DFT results

Formula & Symmetry & Method & Bulk modulus K [GPa] \\
\hline
Al₆W & #63 & r²SCAN & 105 \\
MnFe2Co & I4/mmm & r²SCAN & 151 \\
InNi₉Ti₂ & #123 & r²SCAN & 199 \\
RuLa₃Ba & #47 & r²SCAN & 21 \\